{"compound": "dissociative ionization of gaseous Sb(SH) by electron impact yielding Sb⁺ + SH + 2 e⁻", "method": "ωB97M-V//ωB97X-D3(BJ)", "remark": "not checked against measurements; an atom's spin-orbit lowering may be too small", "Eth (thermochemical, 0 K) [eV]": 10.97}
{"compound": "gas-phase dissociative electron attachment e⁻ + Ga(acac)3 → Ga(acac)2 + acac⁻", "system": "acac: acetylacetonato", "method": "PBE0-D3(BJ)//ωB97X-D3(BJ)", "remark": "not checked against measurements", "Eth (thermochemical, 0 K) [eV]": 1.31}
{"compound": "gas-phase electron–HfHCl₂ collision process yielding the HfHCl⁺ fragment ion, a neutral Cl atom and 2 free electrons", "method": "PBE0-D3(BJ)//ωB97X-D3(BJ)", "remark": "not checked against measurements", "Eth (thermochemical, 0 K) [eV]": 12.53}
{"compound": "formation of a rearranged WH₂⁺ ion via e⁻ + WH₃ → WH₂⁺ + H + 2e⁻ in the gas phase", "method": "B2GP-PLYP-D3(BJ)//ωB97X-D3(BJ)", "remark": "not checked against measurements", "Eth (thermochemical, 0 K) [eV]": 11.12}